Calculated properties

Task: estimate the PBE result for Na2LiGa3S3Se3 (P31m) (P31m ordering, 67% unlike pairs).
Answer: unit cell dimension a 6.435 Å, c-axis length 6.730 Å, crystallographic density Dx 4.096 g/cm3 and nearest-neighbor distance averaged over all atoms 2.612 Å

Q: What does PBEsol give for TiTa (R-3m)?
A: The unit cell dimension a is 2.915 Å, the c-axis length is 14.23 Å, the crystallographic density Dx is 10.88 g/cm3 and the nearest-neighbor distance averaged over all atoms is 2.908 Å.